First-principles data

With DFT-r2SCAN, we obtain for Ca6Mg3Al (100) (P2_1/m, monoclinic) a surface energy σ of 0.7 J m-2.
With DFT-r2SCAN, we obtain for Sr4Be3Si20 (210) (Pm-3n, cubic) a surface energy σ of 1.0 J m-2.
Calculations on SrCaFeNbO6 (100) (C2/c, monoclinic) with DFT-r2SCAN yield a surface energy σ of 2.1 J m-2.
With DFT-r2SCAN, we obtain for FrPtTlSb2 (100) (Cmcm, orthorhombic) a surface energy σ of 0.1 J m-2.